rev-vdW-DF2 gives the transition state for diffusion of O into the Si-terminated C54-TiSi2(111) surface (axes a < b < c, the most weakly bound atom of an adsorbed layer of 10.3 O atoms/nm² (7 per cell), with the others left on the surface, between its most stable site on the surface and that up to 2.15 Å deep) (remark: the clean surface is partly reconstructed) a max. host atom displacement (combined effect of all O in the cell) of 1.67 Å and a total strain energy of the substrate in the simulation cell, arising from all its O atoms of 5.43 eV.
r²SCAN+rVV10 predicts that the reaction MoCl3* → MoCl2* + Cl* (further dissociation; following MoCl5 → MoCl4* + Cl* and then MoCl4* → MoCl3* + Cl*; the grafted Mo is bonded to four Cu of the surface) on adsorbate-free Cu(111) (surface supercell of 0.88 nm²) has a R(Mo-Cl) in the transition-state geometry, bond broken of 3.39 Å and a lower bound on the TS imaginary frequency of 17 1/cm.
ωB97X-D3(BJ) gives the saddle point for the gas-phase MoO2Br2 + SiH2Cl2 → MoO2BrCl + SiH2BrCl ligand-exchange reaction (reaction path with spin multiplicity 1) a magnitude of the imaginary wavenumber of 128 1/cm and a Σq_Hirshfeld (atoms of reactant 1) of 0.04 e.
B2GP-PLYP-D3(BJ)//ωB97X-D3(BJ) gives gaseous NiF(acac) (name: (acetylacetonato)fluoronickel) (remark: the singlet is spin-contaminated, so the true gap may differ much) a ΔE(triplet → singlet) excluding zero-point energy of 0.53 eV.